First-principles data

## Sb in place of one Nb atom 2.2 Å below the Nb(110) surface
rev-vdW-DF2 results
remark: this method missed its lab check on pure metals
E_subst for Sb replacing Nb, with μ(Sb) = E(SbH₃, gas) − (3/2)E(H₂, gas) and μ(Nb) = E(solid Nb) per atom: -1.78 eV
segregation energy ΔE_seg referenced to a like site 4.6 Å beneath the surface (negative values favour this site): 0.52 eV

## wurtzite Al₀.₆₇Sc₀.₃₃N co-doped with Ca on 4.17% of cation sites and O on 4.17% of anion sites, single-domain, fully relaxed Al₃₀Sc₁₆Ca₂N₄₆O₂ supercell, one special quasi-random structure
r2SCAN meta-GGA results
remark: not checked against measurements
piezoelectric tensor element e33: 2.78 C m⁻²
piezoelectric tensor element e31: -0.77 C m⁻²
piezoelectric tensor element e15: -0.23 C m⁻²
effective thin-film piezoelectric coefficient e31,f: -2.70 C m⁻²

## HfZrO₄ (HZO) (space group Pc), O-O pair (Oᵢ–Oᵢ), polar orthorhombic phase, Hf and Zr in alternate (001) planes, charge +2, on the O site with 2 Hf at 2.04 to 2.13 Å and 1 Zr at 2.17 Å and the O site with 2 Zr at 2.04 to 2.16 Å and 1 Hf at 2.13 Å, atom: Zr with 8 O at 2.08 to 2.39 Å, 2.4 Å from the defect
PBEsol ΔSCF on r²SCAN geometries results
remark: such values missed their lab check, which had only other elements
ΔEB(Zr 3d) relative to the perfect crystal: 0.40 eV

## reduced-density amorphous InGaZnO₄ (ρ = 4.75 g cm⁻³), O atom (bonded to 3 In; 3.36 Å from the defect) at an O vacancy holding two H (charge +2; as one H on metal and a hydroxyl; the missing O was bonded to 1 In and 3 Zn; nearest metals Zn at 1.9 Å, In at 1.9 Å, Zn at 2.0 Å, Zn at 3.1 Å and Zn at 3.2 Å)
HSE06 on r²SCAN geometries results
remark: such values missed their lab check; a learned potential made the glass
¹⁷O quadrupole coupling constant (C_Q): 5.95 MHz

## substitutional defect I_S in an unsupported 1T-HfS₂ sheet one monolayer thick
dielectric-dependent range-separated hybrid r²SCAN results
stable charge state at midgap Fermi level: 1 e
highest thermodynamically stable charge state: 1 e
most negative thermodynamically stable charge: 0.00 e

## initially bare cubic TaN(100), after adsorbing 15.6 Cl per nm², removal of one surface atom as TaCl5(g), 0.77 nm² cell
RPBE//r²SCAN+rVV10 results
remark: not checked against measurements; a rebuilt layer, which a real surface needn't reach; an upper bound; r2SCAN+rVV10's magnetism here may be an artefact; the slab may be too thin; the starting surface has a lower form
energy cost of removal at the easiest site found, with any ligands abstracted from the surface: 3.15 eV

## aqueous cleavage of the Hf-O bond of Hf(OH)3-OAl(OH)2(H2O) (a cluster model of doped or mixed HfO2) by HF2⁻, 3 additional explicit water molecules, 1 M etchant, pathway in which the metal first binds the incoming group
B3LYP-D4/C-PCM results
remark: this method missed its lab check; the metal has fewer neighbors than in many solids, so may react far more easily than its film; the metal may hold too few waters; ωB97M-V's barriers on metals are below measured ones; forms with a further bridge, which can be much lower, were left out
rise in G at 25 °C evaluated between the same two points as the ωB97M-V barrier: 46.8 kJ/mol

## GaAs (gallium arsenide) (space group F4̄3m), under [111] uniaxial compressive stress
r2SCAN meta-GGA results
volumetric strain (expansion positive) under 12% compressive strain: -6.8 %
volumetric strain (expansion positive) under 14% compressive strain: -7.5 %
volumetric strain (expansion positive) under 16% compressive strain: -8.5 %
volumetric strain (expansion positive) under 18% compressive strain: -9.2 %

## polar orthorhombic (Pca2_1) Hf₀.₅Zr₀.₅O₂, Mo on 12.5% of cation sites, compensating cation vacancies on 6.25% of cation sites, 0 GPa, one Zr₁₄Hf₁₂Mo₄O₆₄ quasirandom supercell, spatially uniform +P to −P switching, cross-plane oxygen motion through Pbcm
r2SCAN meta-GGA results
remark: not checked against measurements
polarization reversal barrier: 187.6 meV per formula unit
E_reversed − E_initial (dopants fixed in place): 1.2 meV per formula unit
½ΔP on switching, c-axis component: 86.3 μC/cm²

## reaction AlH3(N(CH3)3)* → AlH3* + N(CH3)3* on Al-terminated RuAl(100) precovered with 14.9 Al per nm², periodic surface cell of 1.07 square nanometres
harmonic transition-state theory on optB88-vdW//rev-vdW-DF2 results
remark: the same calculation in rev-vdW-DF2 missed its lab check on clean surfaces' barriers; the barrier may be far too high, as the path may not begin at the reactant's lowest pose; the layer is metastable; only an estimate, as no saddle converged; may be too fast, as any rise to the separated fragments isn't counted
log₁₀ of the surface reaction probability per collision from the gas phase at 300 °C: 0.0

## bare Ru(0001), inhibitor layer of C6H6 (bound by C6H6 → C6H6*), 1.57 nm² cell, 0.6 molecules per nm²
r²SCAN+rVV10 results
fractional coverage based on van der Waals radii: 0.22
largest pinhole diameter: 8.2 Å
mean height of the topmost atoms of the molecules above the surface: 2.6 Å

## WSi₂ (tungsten disilicide) (space group I4/mmm), migration of the Ta interstitial
optB86b-vdW on r²SCAN geometries results
remark: not checked against measurements
in-plane migration barrier, (001) plane: 1.86 eV
Em (3D), upper bound: 3.60 eV
relative energy of the true interstitial configuration, referenced to the most stable configuration with the atom on a host site: 0.51 eV
diffusion barrier between interstitial sites, excluding paths that rest on a host atom's site: 1.44 eV

## the reaction H2* + Br* → HBr* + H* on Si-terminated hexagonal MoSi2(10-11)
r²SCAN+rVV10//rev-vdW-DF2 results
remark: not checked against measurements; the surface itself rearranges
surface reaction energy ΔE, each adsorbate in its own cell: 0.79 eV

## surface-hydroxylated m-HfO₂(001) having 7.6 bridging hydroxyls (OH) per nm² and then taking up 0.9 HF/nm², removal of one surface atom as H2O(g), in-plane supercell area: 1.05 nm2
HSE06//r²SCAN+rVV10 results
remark: not checked against measurements; an upper bound
energy cost of removal at the easiest site found, with any ligands abstracted from the surface: 1.16 eV

## reaction 1/2 [RhCl3]2(g) + SiH3CH3(g) → Rh(s) + SiCl3CH3(g) + 3/2 H2(g)
CCSD(T) with measured sublimation enthalpies results
ΔHr at 298 K: -5.12 eV

## Si adatom on the B20-type RhSi(110) surface terminated by Si atoms, most stable bulk-truncated termination
GGA-PBEsol results
remark: the same calculation in r2SCAN missed its lab check on pure metals' adatoms
migration barrier parallel to [001]: 0.70 eV
activation energy for diffusion along [001] (formation + migration), stoichiometric crystal at 300 °C: 1.49 eV
migration barrier across [001]: 0.89 eV
Ea of diffusion ⊥ [001], formation energy included, stoichiometric crystal at 300 °C: 1.69 eV

## Si(111), with one H on each top Si atom, surface Si atom (bonded to 2 Si, and to 2 O and Ru of the adsorbate; 0.1 Å above the adsorbate-free surface's top heavy atom; one of 2 alike) beside reacted RuO4 (split into Ru (on Si), 2 × OH (with H from the slab, on Si) and 2 × O (on Si)), coverage 0.87 per nm²
HSE06 ΔSCF on r²SCAN+rVV10 geometries results
remark: its lab check passed, but had no case like this; other products may be lower
Si 2p3/2 XPS binding energy referred to the vacuum level of the surface before adsorption and calibrated to a single measured peak: 105.23 eV
ΔEB(Si 2p3/2) relative to the substrate line: 1.17 eV

## amorphous MoO3 with 4.1 OH per nm² (a model of molybdenum's native oxide), tetrakis(dimethylamido)hafnium adsorbed on a full inhibitor layer of butanethiol (bound by BuSH + OH* → C4H9S* + H2O; 4.1 per nm²), less one molecule per cell,, 1.46 nm² cell
transition-state theory on rev-vdW-DF2//r²SCAN+rVV10 results
remark: not checked against measurements; one patch of a glass that a learned potential made; with estimated vibrations
activation energy for molecular desorption from the Arrhenius equation at 250 °C: 0.76 eV
base-10 logarithm of the rate constant for desorption of the intact molecule in s⁻¹ at 150 °C: 10.0
base-10 logarithm of the rate constant for desorption of the intact molecule in s⁻¹ at 250 °C: 11.8
base-10 logarithm of the rate constant for desorption of the intact molecule in s⁻¹ at 350 °C: 12.9

## the gas-phase reaction Zr(MeCp)Br3 → Zr(MeCp)Br2 + Br
a collision-limit estimate on ωB97M-V//PBE0-D3(BJ) results
remark: not checked against measurements
log10 of an upper bound on the high-pressure rate constant in s⁻¹ at 200 °C: -24.5
log10 of an upper bound on the high-pressure rate constant in s⁻¹ at 300 °C: -17.2
log10 of an upper bound on the high-pressure rate constant in s⁻¹ at 400 °C: -12.1

## zinc-blende GeSi, Au incorporated on the Si sublattice (AuSi), ordered structure, -1 charge state
r2SCAN meta-GGA results
remark: rough, as its electronic state depends on the k-points
distance of the gold atom from its nominal lattice position: 0.03 Å

## amorphous InGaZnO_x (In/Ga/Zn molar ratio 1/1/2), Zn atom (bonded to 4 O; 3.18 Å from the defect) at an O vacancy (charge +2; the missing O was bonded to 2 In and 2 Zn; nearest metals Zn at 1.7 Å, In at 2.6 Å, Ga at 3.0 Å, Zn at 3.1 Å and Zn at 3.2 Å)
r2SCAN meta-GGA results
remark: such values missed their lab check; a learned potential made the glass; includes a lasting rearrangement of the glass
C_Q(⁶⁷Zn): -28.5 MHz
electric-field-gradient (EFG) asymmetry η: 0.82

## Cl/Ni(111) with 19.2 Cl atoms nm⁻² adsorbed on the originally clean surface, in-plane supercell area: 0.62 nm2
r²SCAN+rVV10 results
remark: a lower structure may exist; a rebuilt layer, which a real surface needn't reach
⟨q_Bader⟩ before modification, lifted surface Ni bonded to 5 added Cl: -0.04 e
mean net Bader charge after modification, lifted surface Ni atoms bonded to 5 added Cl atoms: 1.09 e

## Sc at the Σ5 (210)[001] symmetric tilt grain boundary in fcc Ir, substituting for Ir, 6.05 solute atoms per nm²
r2SCAN meta-GGA results
shortest Sc–Ir interatomic distance: 2.83 Å
Bader charge of the Sc solute: 1.70 e
solute-induced expansion normal to the boundary (relative to the clean boundary): 0.26 Å

## gaseous GeF(dmamp), name: (1-dimethylamino-2-methyl-2-propoxo)fluorogermanium
binary-encounter-Bethe (BEB) theory on Hartree-Fock orbitals with an ωB97M-V threshold results
remark: not checked against measurements
peak total electron-impact ionisation cross-section: 22.0 Å²
energy of the electron-impact ionisation cross-section maximum: 82 eV

## Si-Sn bond breaking by HF(aq) in SiGeSn modeled as a Si(OH)₃-SnH₃ cluster, explicit solvation by 3 further H2O, 1 mol dm⁻³ etchant, by an associative mechanism
r²SCAN-D4/SMD//B3LYP-D4 results
remark: this method missed its lab check
ΔG‡(25 °C, largest rise from reactants or any earlier minimum): 49.2 kJ/mol
log₁₀(k_TST/s⁻¹) per bond (25 °C, [etchant] = 1 M): 4.2

## clean Cu(111) surface, tricarbonyl(trimethylenemethane)ruthenium adsorbed on a full inhibitor layer of diethyl sulfide (bound by Et2S → C4H9S* + ½ H2; 2.7 per nm²), 1.48 nm² periodic slab model
optB88-vdW//r²SCAN+rVV10 results
remark: not checked against measurements
E_ads of the molecule (negative = bound): -0.50 eV

## the gas-phase dissociative ionization e⁻ + Pd(CO)2 → Pd(CO) + CO⁺ + 2 e⁻
PBE0-D3(BJ)//ωB97X-D3(BJ) results
remark: not checked against measurements
thermodynamic threshold (T = 0 K): 15.48 eV

## dissociative electron capture by gaseous AlCl(OH)₂ to form the AlCl(OH)⁻ anion and neutral OH
ωB97M-V//ωB97X-D3(BJ) results
remark: not checked against measurements
thermodynamic threshold (T = 0 K): 3.46 eV

## gaseous Zn(NHMe)2, name: bis(methylamido)zinc
PBE0-D3(BJ)//ωB97X-D3(BJ) results
remark: not checked against measurements; the ion is at best metastable
adiabatic electron affinity (AEA): -0.16 eV
first VDE of the corresponding monoanion: 0.87 eV

## Ir adatom on a free-standing 1H-MoS₂ monolayer with a single top-side S vacancy, biaxially stretched by 4%, adsorbed from below
r²SCAN+rVV10 results
net Bader charge of Ir: -0.39 e
Ir magnetic moment (Hirshfeld): 0.57 Bohr magnetons
total magnetic moment: 1 Bohr magnetons
minimum Ir–Mo distance: 2.50 Å

## Mg substituting for In near the a-HfO₂/a-In₂O₃ interface, 3.0 Å into the a-In₂O₃ from interface 1
HSE06 hybrid DFT results
remark: one site in one model; the glass itself may hold the carrier; includes a wider rearrangement of the stack; this method missed its lab check
E(+1/-1) − EV, with EV of amorphous In₂O₃: 1.39 eV

## the reaction CH3CH(CH3)NCHCNCH(CH3)CH3* → CH3CH(CH3)NCCHNC(CH3)CH3* + H* on Co/Si-terminated CoSi(100)
RPBE//rev-vdW-DF2 results
intrinsic activation energy of the surface step, from the adsorbed reactant: 1.05 eV